compound  symmetry  method  result
Ni2Rh  C2/c  DFT-r2SCAN  plasma frequency ωp 5.31 eV; Fermi-surface rms average of vF 3.89 ×10⁵ m/s; electrical resistivity times electron MFP 8.09 ×10⁻¹⁶ Ω m²; plasma frequency along the direction where it is lowest 5.04 eV; plasma frequency along the direction where it is highest 5.58 eV; figure of merit ρλ along the optimal transport axis 6.72 ×10⁻¹⁶ Ω m²
RhPdPtSb  P4/nmm, no. 129  DFT-r2SCAN  density of states at the Fermi energy including spin-orbit interaction 0.37 per eV per atom
AuSc6Se5  C2/m, no. 12  DFT-r2SCAN  ρλ along the worst axis 38.0 ×10⁻¹⁶ Ω m²
Tl2Zn2CrSe4  C2/m, no. 12  r²SCAN+rVV10  n-type DOS effective mass 1.1 m0; Nc at room temperature 3e+19 cm^-3; CB1–CB2 separation within the CBM spin channel 0.26 eV; hole effective mass 1.8 m0; hole density-of-states effective mass 2.7 m0; effective density of states at the valence band edge at room temperature 1.1e+20 cm^-3
MnIrZn2  I4/mmm, no. 139  DFT-r2SCAN  ρλ along the worst axis 11.7 ×10⁻¹⁶ Ω m²; charge-current spin polarization Pj 28 %
Hf3Zr4TiN8  R-3m  DFT-r2SCAN  plasma frequency ωp 6.98 eV; Fermi-surface rms average of vF 7.91 ×10⁵ m/s; electrical resistivity times electron MFP 8.32 ×10⁻¹⁶ Ω m²; plasma frequency along the direction where it is lowest 6.81 eV; plasma frequency along the direction where it is highest 7.07 eV; figure of merit ρλ along the optimal transport axis 8.19 ×10⁻¹⁶ Ω m²
Ba3LaInS6  R-3c, no. 167  r²SCAN+rVV10  La quadrupolar coupling magnitude 70.3 MHz; highest zero-field quadrupole resonance frequency of the La nuclei 15.1 MHz; main component Vzz of the EFG tensor at In -1.81 ×10²¹ V/m²; EFG asymmetry (In) 0.00; In quadrupolar coupling magnitude 33.9 MHz; highest zero-field quadrupole resonance frequency of the In nuclei 5.64 MHz
C5H7FO4  P21/c, no. 14  r²SCAN+rVV10  hole effective mass along [010] 15 m0; hole mass 4° off the a-axis 18 m0